DFT results

crystal & system & method & remark & Cu 2p BE shift referenced to the copper-on-gallium defect with charge -2 [eV] \\
\hline
ZB gallium arsenide & complex formed by a copper dopant on a gallium site and a gallium-on-arsenic antisite (CuGa–GaAs), charge -2, atom: Cu with 3 As at 2.33 Å and 1 Ga at 2.66 Å, part of the defect & HSE06 ΔSCF on r2SCAN geometries & such values missed their lab check, which had only other elements; one k-point can split like atoms by about 0.3 eV & 0.65 \\